Relaxed structures from a DFT study of F on O's site next to a vacancy of Ge in GeO2 (P3121)

They can include metastable forms, forms that only their symmetry keeps from distorting, and reference structures, such as a clean host or a free molecule. Many lattices were held, and may come from another functional. Learned potentials proposed many of the starting structures, and made any amorphous part.

A supercell with the defect (1 F, 41 Ge and 83 O atoms, net moment 1 μB), relaxed in HSE06:
125
Lattice="-2.4936 4.3191 -11.3491 12.4682 -4.3191 0 -9.9746 -8.6383 0" pbc="T T T"
Ge 3.892 -1.985 -11.322
Ge -1.196 -1.844 -11.302
Ge 1.409 2.353 -11.342
O -9.182 -4.741 -10.839
O 0.746 -4.708 -10.833
O -6.712 -0.508 -10.784
O 3.308 -0.437 -10.786
O -1.876 -0.31 -10.814
O -4.079 -5.068 -10.635
O 6.74 0.731 -10.401
O 8.57 -1.647 -10.242
O -6.198 -3.198 -10.078
O 1.236 -7.339 -10.025
O 3.762 -3.054 -9.953
O -1.313 -2.982 -9.98
O 1.247 1.272 -9.984
O -4.226 1.326 -9.826
Ge -10.201 -4.312 -9.491
Ge -0.295 -4.307 -9.488
Ge 2.258 -0.036 -9.453
Ge -2.897 0.162 -9.471
Ge -5.175 -4.446 -9.445
Ge 4.753 -4.381 -9.438
Ge 7.483 -0.465 -9.409
O -1.284 -5.658 -8.999
O 3.696 -5.672 -8.952
O 1.223 -1.339 -8.956
O -3.846 -1.214 -8.959
O -1.24 3.022 -8.977
O -6.247 -5.696 -8.898
O 6.143 -1.336 -8.739
O -1.58 -8.337 -8.133
O -9.247 -3.922 -8.083
O -4.238 -3.867 -8.098
O 0.673 -3.909 -8.089
O -1.855 0.514 -8.116
O 5.698 -4.016 -8.016
O 3.199 0.357 -8.039
Ge -1.11 -6.74 -7.639
Ge 3.837 -6.706 -7.556
Ge 1.322 -2.386 -7.565
Ge -3.668 -2.302 -7.605
Ge -1.15 2.006 -7.575
Ge -6.135 -6.755 -7.523
Ge 6.302 -2.492 -7.448
O -4.475 -6.976 -7.059
O 0.534 -6.884 -7.093
O -6.987 -2.615 -7.05
O -2.028 -2.535 -7.071
O 7.965 -2.665 -6.968
O 2.951 -2.64 -7.013
O 0.477 1.735 -7.028
O -1.979 -6.108 -6.262
O 0.487 -10.287 -6.212
O -6.975 -6.073 -6.162
O 3 -6.027 -6.187
O -4.512 -1.687 -6.207
O 0.471 -1.702 -6.205
O 5.46 -1.845 -6.073
Ge -3.608 -6.309 -5.7
Ge 6.323 -6.266 -5.678
Ge -8.63 -6.25 -5.665
Ge 1.347 -6.243 -5.696
Ge -1.172 -1.924 -5.685
Ge 3.792 -1.994 -5.629
Ge 8.846 -1.941 -5.648
O -1.779 -9.046 -5.16
O -4.236 -4.766 -5.199
O 0.735 -4.703 -5.172
O 3.232 -0.419 -5.153
O 3.297 -8.999 -5.148
O 5.689 -4.743 -5.132
O -1.775 -0.388 -5.148
O -8.775 -7.326 -4.3
O -3.751 -7.331 -4.295
O 1.212 -7.313 -4.325
O -6.256 -3.034 -4.322
O -1.289 -2.997 -4.308
O 3.645 -3.045 -4.246
O 8.741 -2.965 -4.245
Ge -2.731 -8.634 -3.762
Ge 2.272 -8.584 -3.797
Ge -5.234 -4.348 -3.832
Ge -0.24 -4.285 -3.792
Ge 2.246 0.028 -3.787
Ge 4.721 -4.319 -3.745
Ge 9.732 -4.302 -3.75
O 1.293 -9.948 -3.354
O -6.261 -5.639 -3.29
O -1.271 -5.584 -3.273
O 8.673 -5.586 -3.251
O 1.242 -1.297 -3.284
O 3.702 -5.618 -3.212
O 6.236 -1.294 -3.208
O -4.251 -3.923 -2.457
O -6.741 -8.216 -2.409
O -1.707 -8.209 -2.416
O 3.189 -8.181 -2.37
O 0.76 -3.881 -2.42
O 5.745 -3.907 -2.399
O 10.758 -3.895 -2.402
Ge 1.454 -10.989 -1.972
Ge -6.109 -6.679 -1.899
Ge -1.111 -6.659 -1.909
Ge -3.624 -2.391 -1.925
Ge 1.445 -2.368 -1.935
Ge 6.401 -2.389 -1.862
Ge 3.81 -6.652 -1.814
O -1.919 -2.651 -1.517
O 3.086 -11.21 -1.423
O -4.465 -6.93 -1.404
O 0.528 -6.828 -1.372
O 8.04 -2.676 -1.376
O 3.07 -2.624 -1.382
O 5.455 -6.916 -1.313
O 0.597 -10.301 -0.623
F 0.658 -1.666 -0.586
O -4.418 -10.387 -0.477
O -1.97 -6.073 -0.514
O 8.033 -6.126 -0.503
O -6.937 -6.002 -0.52
O 2.955 -5.951 -0.461
Ge -0.95 -10.814 -0.028
Ge 3.882 -10.552 -0.016
Ge -3.604 -6.344 -0.006
